## Ti2W3N5 (P-6m2), B substituting for N (site 2 of 3), 1 in 20
PBEsol results
ΔE_sub: 1.88 eV

## monoclinic Ti₃ZnAl (C2/c), point defect Hg_Al, 1 in 6
r²SCAN results
ΔE_sub: 0.62 eV

## monoclinic K₂YSbSe₄ (P2/m), point defect I_Se (next to 1 Sb and 2 Y), 1 in 16
LDA results
remark: doubtful: it includes the strain energy of another functional's geometry
ΔE_sub: 0.72 eV

## ZrS (P4/nmm), Hf substituting for Zr, 1 in 16
PBEsol results
ΔE_sub: 0.46 eV

## monoclinic Sn₂Ge₅ (Cm), point defect P_Ge (site 3 of 10), 1 in 30
HSE06 results
remark: doubtful
ΔE_sub: 0.26 eV

## tetragonal Ga₂Te₅ (digallium pentatelluride) (I4/m), point defect Re_Ga, 1 in 8
PBEsol results
ΔE_sub: 3.65 eV

## monoclinic Si₆Ge₅Sn (Pm), point defect Al_Si (site 4 of 6), 1 in 24
PBEsol results
ΔE_sub: 0.57 eV

## ikunolite (Bi₄S₃) (R3̄m), point defect P_S (6-fold site), 1 in 12
rVV10 results
ΔE_sub: 1.13 eV

## tetragonal Sc₅RhAg₄ (P4/mmm), point defect Hf_Sc (next to 8 Ag), 1 in 20
PBEsol results
ΔE_sub: 0.80 eV

## NbPt2 (Immm), In substituting for Pt, 1 in 18
r²SCAN results
remark: doubtful
ΔE_sub: 0.92 eV

## monoclinic NbWCrN₃ (Cm), point defect Al_Cr, 1 in 4
PET-OMat-S (machine-learned potential) results
ΔE_sub: -1.16 eV

## Al8As7Sb (Pmm2), Si substituting for Al (site 6 of 6), 1 in 16
PBEsol results
remark: doubtful
ΔE_sub: 1.51 eV

## trigonal Y₃NiAl₃Ge₂ (P31m), point defect Si_Ge, 1 in 6
HSE06 results
ΔE_sub: 0.16 eV

## Au2CuIn2Sn (P-4m2), Pb substituting for In (4-fold site), 1 in 8
PBEsol results
ΔE_sub: 0.50 eV

## triclinic ordered GaAs₀.₅Sb₀.₅ (P1), point defect Sn_Ga (site 4 of 4), 1 in 16
HSE06 results
remark: doubtful
ΔE_sub: 1.40 eV

## rhombohedral YCuF₆ (R3̄), point defect Ag_Cu, 1 in 4
PBEsol results
ΔE_sub: 1.87 eV

## tetragonal MgHfZrZn (P4mm), point defect W_Hf, 1 in 8
BLYP results
remark: doubtful: it includes the strain energy of another functional's geometry
ΔE_sub: 0.90 eV

## orthorhombic MgInGaO₄ (Imma), point defect Zn_In, 1 in 4
HSE06 results
remark: doubtful: it includes the strain energy of another functional's geometry
ΔE_sub: 2.52 eV

## rock-salt scandium nitride (Fm3̄m), point defect Ge_Sc, 1 in 27
HSE06 results
remark: doubtful: it includes the strain energy of another functional's geometry
ΔE_sub: 5.95 eV

## tetragonal Hf₂NbCN₂ (I4mm), point defect Ti_Hf (next to 4 C and 2 N), 1 in 10
TM results
remark: doubtful: it includes the strain energy of another functional's geometry
ΔE_sub: 0.14 eV

## hexagonal Y₂RhSi₃ (P6₃/mmc), point defect Lu_Y (next to 12 Si), 1 in 8
LDA results
remark: doubtful: it includes the strain energy of another functional's geometry
ΔE_sub: 0.31 eV

## Ca3Pt2Ga4 (C2/m), Al substituting for Pt, 1 in 6
HSE06 results
ΔE_sub: 1.75 eV

## trigonal ordered Sn₀.₂₅Si₀.₇₅ (P3m1), point defect Al_Sn (site 2 of 2), 1 in 8
PBEsol results
ΔE_sub: -0.06 eV

## CoPdSi (P4/nmm), Ge substituting for Si, 1 in 8
MS1 results
remark: doubtful: it includes the strain energy of another functional's geometry
ΔE_sub: 0.44 eV